Computed values

- tetragonal polymorph of ZrO2 (P42/nmc) with 3.12% of its cation sites taken by Lu and 3.12% by Nb, stress-free, one quasi-random Zr30LuNbO64 cell: HSE06 on r²SCAN+rVV10 geometries (remark: not checked against measurements) computed energy gap (counting any defect levels) 5.0 eV
- CuAu-ordered GaAlAs2 (P-4m2), C on As's site, an ordered alloy: DD-RSH-CAM (remark: this method missed its lab check) most positive thermodynamically stable charge state 0.00 e, lowest thermodynamically stable charge state -1 e
- (001)-(2×1) surface of Ge, clean away from the reaction site, reaction BH2* → BH* + H* (decomposition of an adsorbed fragment; the group's H moves to a surface Ge atom that is two bonds from its site, and its B atom bonds to a surface Sn atom that is bonded to its site) at the two atoms of one dimer (Ge-BH2 and Sn-H), 2.56 nm² cell: RPBE//r²SCAN+rVV10 (remark: not checked against measurements; the surface rearranged as it relaxed) reaction energy ΔE 0.99 eV, ΔE_r (product at best site found) 0.25 eV
- Mg in place of Zn paired with a vacancy of O at the 180° domain wall on (21-30) in wurtzite ZnO, an IDB* with a kink every 2½ cells, whose step moves those kinks, charge 0, defect at (0.333, 0.667, 0) and (0.333, 0.667, -0.5) of the non-polar parent's cell, one defect per 89 Å² of wall: r²SCAN+rVV10 (remark: not checked against measurements) E_b to the domain wall (positive if attractive) 0.097 eV, energy difference between the two domains (absolute value) 0.477 eV
- diamond cubic Si (Fd-3m), interstitial Tc, charge 0, spin 1/2, about D2d symmetry, nucleus: Si with 4 Si at 2.36 Å, 6.08 Å from the atom with the most spin, mean of 8 alike: r²SCAN on HSE06 geometries (remark: sensitive to the k-mesh; the isotropic part lacks core polarization) A_iso(²⁹Si) -4.95 MHz, silicon-29 dipolar hyperfine coupling constant (A∥ − A_iso)/2 -0.62 MHz
- amorphous hydrogenated silicon carbide (a-SiC:H) containing 42 at.% hydrogen (Si40C44H60 model), reaction Si-H + H2 → Si-H + H2 of one molecule with one Si-H bond, at one 1.5 Å bond picked for a low product, with the attacked Si bonded to 1 H and 3 C, and the leaving H to 1 Si: r²SCAN+rVV10 (remark: the glass is a bond-switching model) ZPVE contribution to the reactant-complex energy (w.r.t. the infinitely separated molecule and glass) 0.06 eV
- isolated neutral I–Cs diatomic system, lowest electronic state found, head-on collision, by centre-of-mass energy: scalar-relativistic ωB97M-V (remark: not checked against measurements) r_min at 1000 eV 0.754 Å, r_min at 3000 eV 0.539 Å
- La-doped wurtzite GaN with La on 33.3% of cation sites, (0001) film at -3% biaxial strain, one quasi-random Ga32La16N48 cell, single domain: PBEsol (remark: the same calculation in r2SCAN+rVV10 missed its lab check; functionals disagree widely) effective thin-film piezoelectric coefficient d33,f (substrate-clamped, along the surface normal) -0.60 pm/V
- AlN (wurtzite, P6_3mc), (0001) film at -2% biaxial strain: r²SCAN+rVV10 (remark: not checked against measurements) open-circuit longitudinal sound velocity along the c axis 11.69 km s⁻¹
- the gas-phase reaction Si(OCH3)3(CH2CH2CH3) + Si(OH)(NH2)3 → Si(NH2)3(OSi(OCH3)2(CH2CH2CH3)) + CH3OH, second reactant: a molecular model of a silanol on nitride; surface modeled: silicon nitride: ωB97X-D3(BJ) 298 K reaction entropy at 1 bar -28.0 J/(mol K), zero-point vibrational energy contribution to the heat of reaction 0.6 kJ/mol
- second intermediate in the aqueous oxidation of the Ge-Si bond of Ge(SiH3)(OH)2-SiH3 (a cluster model of SiGe) by H2O2 with NH3, 3 further explicit waters, etchant at 1 mol/L, its parts already together, multistep oxidation; at this point: with the bond broken and nothing in its place: B3LYP-D4/C-PCM interatomic distance r(Ge-Si) for the bond to the departing group 4.386 Å
- gaseous HfCp(NH2), name: amido(cyclopentadienyl)hafnium: binary-encounter-Bethe (BEB) theory on Hartree-Fock orbitals with an ωB97M-V threshold (remark: not checked against measurements; Hartree-Fock's electronic state may differ from DFT's; spin-contaminated) total electron-impact ionization cross section at 50 eV 18.6 Å², total electron-impact ionization cross section at 70 eV 19.2 Å², total electron-impact ionization cross section at 100 eV 18.3 Å², total electron-impact ionization cross section at 200 eV 14.3 Å², total electron-impact ionization cross section at 500 eV 8.27 Å², total electron-impact ionization cross section at 1000 eV 4.99 Å²
- the reaction TaI2* + H* → TaI* + HI* on Al-terminated Al3Ta(110): r²SCAN+rVV10//rev-vdW-DF2 (remark: this method puts whole depositions too far uphill) ΔE_rxn (species adsorbed separately) 2.03 eV
- CaF2(111) surface, ligand transfer F* + SiCl4 → Cl* + SiFCl3, which hands Cl to a top Ca atom (originally bonded to 7 F), 1.52 nm² cell: transition-state theory on RPBE//r²SCAN+rVV10 (remark: r2SCAN+rVV10 missed its lab check on barriers; this method's largest rise lies between other states) log10 of the gas-surface reaction rate per open site in s⁻¹ at 1 Torr and 150 °C, gas phase as the initial state -13.4, log10 of the gas-surface reaction rate per open site in s⁻¹ at 1 Torr and 250 °C, gas phase as the initial state -10.6, log10 of the gas-surface reaction rate per open site in s⁻¹ at 1 Torr and 350 °C, gas phase as the initial state -8.7
- iridium cluster (n = 5) on a bare TiN(111) substrate with an titanium-terminated surface, lowest form found, unreacted with the surface: RPBE (remark: the same calculation in r2SCAN+rVV10 missed its lab check; a larger cell may hold a lower, longer shape; the program warned about an electronic state; the slab's magnetism may be an artefact) single-atom removal energy, referenced to an isolated adatom on the surface 0.03 eV
- gas-phase ion-pair formation e⁻ + ZrCl3(NEtMe) → ZrCl2(NEtMe)⁺ (rearranged) + Cl⁻ + e⁻: PBE0-D3(BJ)//ωB97X-D3(BJ) (remark: not checked against measurements) reaction threshold energy from thermochemistry at 0 K 8.01 eV
- ZrCu4Ag (F-43m), r2SCAN structure: LAK + Boltzmann transport with a constant mean free path (remark: not checked against measurements) transverse orbital magnetoresistance Δρ/ρ at Bλ = 100 T nm (averaged over three axes) 0.78 %, transverse orbital magnetoresistance Δρ/ρ at Bλ = 1000 T nm (averaged over three axes) 28 %, orbital magnetoresistance with field parallel to current (average of three axes, B times mean free path = 100 T nm) 0.44 %, orbital magnetoresistance with field parallel to current (average of three axes, B times mean free path = 1000 T nm) 9.4 %
- the gas-phase dissociative ionization e⁻ + Si(nPr)(OMe)2 → Si(nPr)(OMe) + OCH3⁺ (rearranged) + 2 e⁻: CCSD(T)//ωB97X-D3(BJ) (remark: not checked against measurements) reaction threshold energy from thermochemistry at 0 K 10.52 eV
- (111)-stacked superlattice of MgO and BeO, both in the sodium chloride structure, 3 and 1 cation planes in turn, stress-free: PBEsol (remark: not checked against measurements; the rock-salt cell is probably only metastable) energy with respect to 0.75 rock-salt MgO + 0.25 wurtzite BeO 253.3 meV per formula unit
- addition reaction WO2Cl2 + HCHO → W(HCOO)(OH)Cl2 in the gas phase: ωB97X-D3(BJ) entropy change at 298 K and 1 bar from the separated reactants to the singlet activated complex of step 2 of 2 -187.6 J/(mol K), zero-point energy contribution to the transition-state enthalpy relative to the separated reactants (singlet pathway, step 2 of 2) 3.1 kJ/mol
- reaction CuCl* → Cu* + Cl* on Al-terminated θ-CuAl2(001) precovered with 15.7 Al per nm², 1.46 nm² cell: rev-vdW-DF2 (remark: this method puts whole depositions too far uphill; the surface itself rearranges; an adsorbed state may be short-lived; it may split as it lands) ΔE_rxn (species adsorbed separately) -0.43 eV
- TiO2:Sn (rutile, 1 Sn_Ti in 8 f.u.), (101) film clamped to the lattice of RuO2, space group P-1, the ideal rutile cell's axes: LDA (remark: not checked against measurements; for one orientation of the dopants) lattice parameter a 4.589 Å, lattice parameter b 4.430 Å, c lattice parameter 2.968 Å, formula unit volume V_fu 30.16 Å3, largest deviation of α, β or γ from 90° 1.6 deg
- hydroxyl-terminated α-Al2O3(0001) at a bridging OH coverage of 15.3 nm⁻², C atom (in C3H8AlO2; bonded to H, O and 2 C) of the adsorbed product of the step O-AlMe(OiPr)* + H2O → O-Al(OH)(OiPr)* + CH4 (earlier: AlMe2(OiPr) monomer binds at O-H and loses Me as CH4), coverage 0.73 per nm²: r²SCAN on r²SCAN+rVV10 geometries (remark: the product may have lower forms) ground-state partial charge on C from Bader analysis 0.65 e, final-state Bader charge of C, including the core-hole charge -0.50 e, adsorbate Bader electron gain in the core-hole state (overstates charge transfer) 0.09
- a-In–Ga–Zn–O with cation ratio In:Ga:Zn = 1:1:2, O atom (bonded to 1 Ga and 2 Zn; 3.22 Å from the defect) at interstitial H (charge +1; as a hydroxyl; nearest metals Ga at 2.4 Å, Ga at 2.6 Å, In at 2.8 Å, Zn at 3.1 Å and In at 3.3 Å): HSE06 on r²SCAN geometries (remark: such values missed their lab check; a learned potential made the glass) electric quadrupole coupling constant C_Q of the O-17 nucleus 4.65 MHz